Calculated properties

compound & symmetry & theory & remark & result \\
\hline
Sc$_2$YN$_3$ & P2$_1$/m & AK13 & - & reciprocal of the direction-averaged inverse hole effective mass 0.396 m₀ \\
LaZrTaO$_6$ & P4$_2$nm & r2SCAN+rVV10 & - & reciprocal of the direction-averaged inverse hole effective mass 4.348 m₀ \\
MgCd2WN4 & I-42m & BLYP & - & reciprocal of the direction-averaged inverse hole effective mass 2.406 m₀ \\
Hf$_2$S$_3$Se & C2/m & r2SCAN+D3(BJ)-ATM & - & reciprocal of the direction-averaged inverse hole effective mass 0.349 m₀ \\
Cd2GeTe4 & I-4 & PBEsol & - & reciprocal of the direction-averaged inverse hole effective mass 0.137 m₀ \\
Fr2CsH3 & I4/mmm & PBEsol & - & reciprocal of the direction-averaged inverse hole effective mass 0.527 m₀; Hill shear modulus 7.55 GPa; isotropic Young's modulus in the Voigt–Reuss–Hill (VRH) scheme 18.07 GPa; c$_{11}$ 19.40 GPa; c$_{12}$ 8.67 GPa \\
MgAl2Se4 & I-42m & HSE06 & doubtful & reciprocal of the direction-averaged inverse hole effective mass 0.942 m₀ \\
Cd$_2$SnSiP$_4$ & I$\bar{4}$ & mBEEF & - & reciprocal of the direction-averaged inverse hole effective mass 0.359 m₀ \\